Simulation summary

compound & symmetry & case & functional & remark & result \\
\hline
HgAg$_{2}$GeTe$_{3}$S & Cm, #8 & - & r²SCAN+rVV10 & - & bulk modulus B$_{0}$ 39 GPa \\
CdV$_{2}$O$_{10}$P$_{2}$ & Fdd2, #43 & - & r²SCAN+U & the magnetic order is undecided & net magnetization 0.13 μB/atom \\
monoclinic bismuth scandate & - & - & derived from AMSET without the carriers' screening of phonons (r²SCAN's bands fitted to HSE06's, with spin-orbit coupling), and from the phonons' Boltzmann equation (r²SCAN+rVV10) & - & ZT at optimal n-type doping (T = 300 K, calculated κ$_{L}$) 0.0153 \\
MnO$_{5}$Se & C2/c, #15 & - & r2SCAN & - & volume per atom 12.0 Å³/atom \\
Sn$_{2}$Zn$_{2}$Sb$_{3}$As & C2, #5 & gap: HSE06, wavelength: 365, period: 100, width: 30, height: 250 & r²SCAN with the gap of HSE06, with independent particles & - & film n at 365 nm 3.78; film extinction coefficient at 365 nm 2.07 \\
pyrophanite (manganese titanate) & R$\bar{3}$, #148 & - & r²SCAN+U & - & mean free path at which the normalized cumulative κ$_{ph}$ reaches 0.5 at room temperature in r²SCAN+U BTE calculations 48.3 nm; r2SCAN+U BTE 4ph share of heat-carrying phonon scattering at room temperature 7.0 % \\
Na2PdSe2 & Cmc21 & - & HSE06+D3 & - & calculated band gap E$_{g}$ 1.58 eV \\
ditantalum silicide (Ta$_{2}$Si) & I4/mcm, #140 & - & r2SCAN & - & CIELAB a* − b* -1.3 \\
Co$_{5}$Fe & Cmmm, #65 & (1 1 1) surface & r2SCAN & - & WF 4.55 eV \\
In$_{5}$RhZr & P4/mmm, #123 & - & isotropic Eliashberg theory in r²SCAN & - & isotropic Eliashberg T$_{c}$ 0.4 K \\
AgYF$_{4}$ & P4/mmm, #123 & - & PBE0 & - & high-frequency dielectric constant ε$_{∞}$ 2.42; frequency of the lowest-lying optic mode at the zone centre 76 cm^-1; frequency of the highest optical mode at the Γ point (LO–TO splitting included) 441 cm^-1 \\
Ca3WO6 & P21/c & - & r2SCAN & - & high-frequency dielectric constant ε$_{∞}$ 4.04; minimum optical vibrational frequency 77 cm^-1; frequency of the highest optical mode at the Γ point (LO–TO splitting included) 812 cm^-1 \\
VFe3Si2 & C2/m & (101) surface & r2SCAN & - & surface energy σ 2.33 J/m² \\
SnInAg$_{5}$ & P2$_{1}$/m, #11 & - & r2SCAN & - & r2SCAN resistivity of a square wire of width 8 nm at room temperature 19.6 μΩ·cm \\
In2SnS & I-42d & - & Boltzmann equation in the hybrid HSE06 & - & coherence fraction κ$_{C}$/κ$_{L}$ at room temperature (HSE06, BTE) 3.00 %; ratio of largest to smallest principal lattice thermal conductivity at room temperature from the phonon Boltzmann equation at the HSE06 level 1.13; LTC in the most thermally resistive direction at room temperature from the phonon Boltzmann equation at the HSE06 level 3.51 W m⁻¹ K⁻¹; HSE06 mean relative line width of the phonon modes at room temperature from the Peierls-Boltzmann equation 2.10 %; average lattice thermal conductivity at room temperature (HSE06) 3.8 W m⁻¹ K⁻¹ \\
Hf$_{3}$Ca$_{2}$O$_{8}$ & C2/m, #12 & - & HSE06 & - & calculated minimum direct energy gap 5.96 eV; calculated electronic band gap E$_{g}$ with SOC included 5.82 eV \\